PBE0@PBE predicts that ordered RuGe0.75Si0.25 in R3, no. 146 (-1% isotropic strain within the (0001) plane) (remark: doubtful: the step to a band edge, which was taken from another method's bands, may not hold here) has a computed E_gap of 0.7 eV.
PET-OMAD-S (machine-learned potential) predicts that sodium potassium mercury telluride (NaKHgTe2) in P-4m2, no. 115 has a ΔE_f of -0.4 eV atom⁻¹.
GGA-PBEsol gives a free-standing 2D crystal of chromium telluride (CrTe2) (remark: not the ground state) a lattice constant a of 3.631 Å, a ⟨d_NN⟩ of 2.669 Å, an out-of-plane distance between the outermost atoms of 3.305 Å, a shortest Cr–neighbor distance in the first coordination shell of 2.669 Å and a longest center-to-vertex distance in the Cr coordination polyhedron of 2.669 Å.
GW (G0W0 from PBE) gives ordered ScGa0.5Al0.5O3 in R3, no. 146 a computed E_gap of 6.4 eV.